Computed values

crystal  system  theory  remark  gas-phase electronic contribution to ΔG‡ at 25 °C [kJ/mol]  solvation contribution to the Gibbs free energy of activation (implicit solvent, 25 °C) [kJ/mol]  zero-point energy contribution to the Gibbs free energy of activation at 25 °C [kJ/mol]  thermal enthalpy term in the activation free energy at 25 °C [kJ/mol]  contribution of the entropy of activation to ΔG‡ at 25 °C (−TΔS‡) [kJ/mol]
SiH(SiH<sub>3</sub>)<sub>2</sub>-Cl + HF<sub>2</sub>⁻ (Si-Cl cleavage in water, cluster model of halogen-etched Si)  3 additional explicit water molecules, 1 M etchant, associative mechanism  ωB97M-V/SMD//B3LYP-D4  this method missed its lab check; rough, as its top isn't a saddle  -65.5  39.6  4.0  2.7  46.8
aqueous Y-O scission with HF as the etching species (YCl<sub>2</sub>(H<sub>2</sub>O)-OY(OH)<sub>2</sub>(H<sub>2</sub>O) cluster for Y<sub>2</sub>O<sub>3</sub>)  microsolvated by 3 extra waters, 1 mol/L etchant, metal binds the entering ligand first  ωB97M-V/SMD//B3LYP-D4  this method missed its lab check; another path, with a much lower barrier, may be taken instead; the metal has fewer neighbors than in many solids, so may react far more easily than its film; the metal may hold too few waters; ωB97M-V's barriers on metals are below measured ones; forms with a further bridge, which can be much lower, were left out  34.5  20.6  -3.7  -4.5  7.8
HF<sub>2</sub>⁻ attack on an AlF<sub>2</sub>(H<sub>2</sub>O)-NHAl(OH)<sub>2</sub>(H<sub>2</sub>O) cluster representing AlN with Al–N bond rupture in aqueous medium  microsolvated by 3 extra waters, 1 mol/L etchant, metal binds the entering ligand first  ωB97M-V/SMD//B3LYP-D4  this method missed its lab check; the metal has fewer neighbors than in many solids, so may react far more easily than its film; the metal may hold too few waters; ωB97M-V's barriers on metals are below measured ones; forms with a further bridge, which can be much lower, were left out  21.9  22.8  -7.0  1.5  -3.8
aqueous Ge–Si hydrolysis (cluster: GeH<sub>2</sub>(OH)-SiH<sub>3</sub>, model for: SiGe, reagent: H2O, assisting species: H<sub>3</sub>PO<sub>4</sub>)  explicit solvation by 3 extra waters, 1 molar etchant, direct channel, not via an adduct  ωB97M-V/SMD//B3LYP-D4  this method missed its lab check; ωB97M-V's barriers for Ge and SiGe are far above those from measured etch rates  128.9  -6.5  -3.9  -1.7  55.1
the aqueous cleavage of the Si-N bond of SiF3-N(SiH3)2 (a cluster model of silicon nitride) by F⁻  4 further explicit waters, etchant at 1 mol/L, associative path  ωB97M-V/SMD//B3LYP-D4  this method missed its lab check; ωB97M-V's Si-N barriers are far below those from measured etch rates  146.0  -93.4  -8.8  -7.6  18.7
OH⁻ attack on a SiF<sub>3</sub>-NHCH<sub>3</sub> cluster representing SiCN with Si–N bond rupture in aqueous medium  3 additional explicit water molecules, 1 M etchant, associative mechanism  ωB97M-V/SMD//B3LYP-D4  this method missed its lab check; ωB97M-V's Si-N barriers are far below those from measured etch rates  100.5  -42.5  -15.6  -0.8  -1.1
Si–H bond cleavage in Si(SiH<sub>3</sub>)<sub>3</sub>-H (Si cluster model) by H2O in aqueous solution  cluster-continuum, 1 added explicit waters, pure H2O, direct pathway without adduct intermediate  ωB97M-V/SMD//B3LYP-D4  this method missed its lab check  151.9  -12.3  -4.3  -3.8  43.7
Si–N bond scission by aqueous HF/H<sub>3</sub>PO<sub>4</sub> in the SiN_x model cluster Si(NHSiH<sub>3</sub>)(NH<sub>2</sub>)<sub>2</sub>-NH<sub>2</sub>  3 additional explicit water molecules, 1 M preassociated etchant, associative pathway  ωB97M-V/SMD//B3LYP-D4  this method missed its lab check; ωB97M-V's Si-N barriers are far below those from measured etch rates  74.6  11.5  -6.3  1.4  -3.7
aqueous cleavage of the Si-O bond of Si(OH)3-OGe(OH)3 (a cluster model of SiGe's oxide) by HF2⁻ with NH4⁺  3 additional explicit water molecules, 1 M preassociated etchant, associative pathway  ωB97M-V/SMD//B3LYP-D4  this method missed its lab check  16.3  21.8  2.2  -1.3  4.2
breaking of the Al-P bond in a cluster model of AlP, AlCl2(H2O)-PH2, on reaction with HBr in the aqueous phase  reactants plus 3 explicit H2O, preformed etchant complex conc. 1 M, incoming group attaches to the metal first  ωB97M-V/SMD//B3LYP-D4  this method missed its lab check; the metal has fewer neighbors than in many solids, so may react far more easily than its film; the metal may hold too few waters; ωB97M-V's barriers on metals are below measured ones  46.7  -6.4  2.5  -2.0  4.2
OH⁻-induced cleavage of the Si-C bond of SiF<sub>3</sub>-CH<sub>2</sub>OH in water (cluster model of an as-deposited or plasma-treated low-k film)  3 additional explicit water molecules, 1 M etchant, associative mechanism  ωB97M-V/SMD//B3LYP-D4  this method missed its lab check  165.9  -18.2  -12.5  -2.5  6.0
H<sub>3</sub>O⁺-assisted cleavage of the Si–O bond by H<sub>3</sub>PO<sub>4</sub> in water for the Si(OSiH<sub>3</sub>)<sub>3</sub>-OSiH<sub>3</sub> cluster model of SiO<sub>2</sub>  3 additional explicit water molecules, 1 M preassociated etchant, associative pathway  ωB97M-V/SMD//B3LYP-D4  this method missed its lab check  -24.1  17.4  17.8  -3.5  73.5
Si-Ge bond oxidation in an aqueous medium with ClO⁻ as the oxidant (SiGe represented by a SiH(GeH<sub>3</sub>)<sub>2</sub>-GeH<sub>3</sub> cluster)  1 M etchant, +3 explicit H2O, multi-step oxidation  ωB97M-V/SMD//B3LYP-D4  this method missed its lab check; only the oxidant's O transfer was searched, and its Cl transfer may be much faster; ωB97M-V's barriers for Ge and SiGe are far above those from measured etch rates  -69.5  69.6  6.5  -0.5  59.4
Sn–O bond-breaking reaction of HF with the Sn(OH)<sub>3</sub>-OSn(OH)<sub>2</sub>CH<sub>3</sub> cluster (Sn-oxo photoresist model) in water  microsolvated by 3 extra waters, 1 mol/L etchant, metal binds the entering ligand first  ωB97M-V/SMD//B3LYP-D4  this method missed its lab check; the metal has fewer neighbors than in many solids, so may react far more easily than its film; the metal may hold too few waters; ωB97M-V's barriers on metals are below measured ones; forms with a further bridge, which can be much lower, were left out  4.5  38.4  -3.8  -0.7  -0.4
the aqueous cleavage of the Si-N bond of Si(NH2)2(OH)-NHSiH3 (a cluster model of silicon nitride) by HF2⁻  2 further explicit waters, etchant at 1 mol/L, associative path  ωB97M-V/SMD//B3LYP-D4  this method missed its lab check; probably overstates the barrier, as another protonated group would leave first; ωB97M-V's Si-N barriers are far below those from measured etch rates  45.1  31.5  -9.5  -0.9  4.2
HF<sub>2</sub>⁻-mediated Si–Si scission of SiF<sub>3</sub>-Si(SiH<sub>3</sub>)(GeH<sub>3</sub>)<sub>2</sub> (a cluster representing SiGe) in aqueous medium  3 additional explicit water molecules, 1 M etchant, associative mechanism  ωB97M-V/SMD//B3LYP-D4  this method missed its lab check; a lower path may exist  140.3  -102.3  -10.5  -4.3  8.6